Computed values

ScAgBaSe₃ (P2₁/m, no. 11) was studied in r²SCAN+rVV10 shifted to the HSE06 gap, where its refractive index at 589 nm in a direction 31° from the a axis equals 2.88, its refractive index at 589 nm for light polarized along b equals 2.96 and its principal refractive index at 589 nm (axis inclined 49° to c) equals 3.05. C₁₄H₁₈Fe (P1̄, no. 2) was studied in r²SCAN+rVV10, where its average volume per atom equals 8 Å³ per atom.